Simulation summary

According to r²SCAN+rVV10, a (101̄0) slab of CaCu₂Si (P6₃/mmc) (3.5 Å thick film) has an E_vac − E_F of 3.24 eV. At the r²SCAN level, CaPdPtGe₂ (P4/nmm) shows a calculated electronic band gap of 0.00 eV. According to CHGNet 0.3.0 (machine-learned potential), Cs₂IrCl₄Br₂ (I4/mmm) has a V/N of 34.2 Å3/atom. According to r²SCAN, a P atom occupying a S lattice site (4-fold site) in MgMnBi₂S₄Br₂ (C2/m) (1 out of 12) (remark: not the ground state) has a calculated largest E_g near the Fermi energy of 0.938 eV and a calculated electronic gap between occupied and empty levels of 0.056 eV. According to SevenNet-0 (machine-learned potential), InSeO₃F (P2₁/m) has a lowest Γ-point phonon frequency excluding acoustic modes (imaginary reported as negative) of 47.18 1/cm. At the SevenNet-0 (machine-learned potential) level, sodium gallate (NaGaO₂) (I4̄2d) shows a heat of formation of -1.90 eV/atom. According to PBEsol, a (112̄0) slab of VNbCSn (P6̄m2) (4.7 Å thick film) has an E_vac − E_F of 3.94 eV. According to AM05, a Br atom occupying a Se lattice site (next to 3 Ca and 3 La) in Ca₂LaSe₃ (P3̄m1) (1 out of 12) (remark: doubtful: it includes the strain energy of another functional's geometry) has a ΔE_sub of 1.02 eV.